First-principles data

| Formula | Case | Method | Ag self-force constant (same in all directions) [eV/Å²] |
|---|---|---|---|
| zinc-blende carborundum | Ag-on-Si substitution, charge q = 0, 2S = 3 | DFT (r2SCAN) | 11.5 |